[PBEsol] α-cristobalite SiO2(101) surface with 4.9 single silanol groups per nm², band of the O-H stretch of hydrogen-bonded OH2 bonded to La (one mode per cell) at the reacting site after the step La-O-H* + Hf(NMe2)4 → La-O-Hf(NMe2)3* + HNMe2 (earlier: LaCp3 binds at O-H and loses Cp as CpH, then H2O replaces the grafted group's Cp with OH, releasing CpH (twice)), 1.6 nm² cell (remark: not checked against measurements; another conformer than in r2SCAN+rVV10; other bonds also changed, which the equation doesn't show; the product may have lower forms; rough, from few k-points): in-plane IR intensity per cell (x + y) = 42 km/mol